First-principles data

compound; system; functional; remark; activation barrier from the adsorbed reactant [eV]; energy of the transition state less that on the clean surface, both relative to the gas [eV]
reaction Ru(EtCp)(dmpd)* → Ru(CH3C(CH)CHC(CH2)CH3)(EtCp)* + H* on Ru(0001) precovered with 7.5 CO per nm²; 1.59 nm² cell, dmpd: 2,4-dimethylpentadienyl; optB88-vdW//rev-vdW-DF2; the same calculation in rev-vdW-DF2 missed its lab check on clean surfaces' barriers; 0.56; -0.23